compound, space group, system, theory, remark, result
orthorhombic Zr3GaO, "Cmcm, no. 63", "(100) facet, 3.5 Å film", DFT-HSE06, doubtful: it includes the strain energy of another functional's geometry, surface energy 1.77 J/m²
Ta6FeAl2, P-62m, -, DFT (LDA), -, density of states within about 0.4 eV of the Fermi level 0.623 states/eV per atom
rhombohedral BaReF6, "R-3m, no. 166", -, HISS, -, net moment 0.38 μB per atom
tetragonal VO, "P4/nmm, no. 129", "(001) facet, 17.9 Å film", DFT-r2SCAN, -, work function 2.59 eV
tetragonal Ti2NiAl, "P4/mmm, no. 123", "neutral Ni vacancy (V_Ni), 32-atom cell", r2SCAN+rVV10, -, density of states within about 0.4 eV of the Fermi level 1.023 states/eV per atom
monoclinic Pt5Cu7, "C2/m, no. 12", -, DFT-r2SCAN, -, shortest distance between two atoms 2.582 Å
orthorhombic Nb2WVS8, "Pmm2, no. 25", "neutral Nb vacancy (Vac_Nb) (site 2 of 2), 24-atom cell", r2SCAN+D3(BJ), "doubtful: the cell, or its vacuum, may be too small for this result", spin polarisation near the Fermi level -18.09 %
cubic MgHfFe4, "F-43m, no. 216", "Zr substitutional on Hf (Zr_Hf), 1 in 4", PBEsol+DMFT, -, largest lasting moment of a d shell in the paramagnet 1.251 μB; largest instantaneous moment of a d shell 2.122 μB